Computed values

Compound	Symmetry	Theory	Bulk modulus [GPa]
GeSiS2Se2	C2	r²SCAN	25
VRh2	Cmcm	PBEsol	273
Sc3CuAl2	P4/mmm	PBEsol	86
Be2HgZnS4	Cm	PBEsol	78
Hf2Zr3Ga	P4/mmm	PET-OMat-S (machine-learned potential)	93
KLi2As	R3m	PBEsol	21
Hg5AuCu2	I4/mmm	PBEsol	95
Nb2CdC	P63/mmc	PBEsol	163
Au4In7Cu	P-43m	PBEsol	75
Ba4Ga3Si5	P3m1	PBEsol	54
In5PAsSb3	R3m	PET-OMat-S (machine-learned potential)	42
TaW5Mo2	I4/mmm	EAM (force field)	278
Mg3Ga2O6	R3m	PBEsol	151
Mg4ZnS2TeSe2	Cm	MACE-MPA-0 (machine-learned potential)	46
Ba4Mg2BiAsSb2	Pm	PET-MAD-S 1.6 (machine-learned potential)	26
Ba3As2Bi	P-62m	PET-OMAD-S+D3(BJ) (machine-learned potential)	35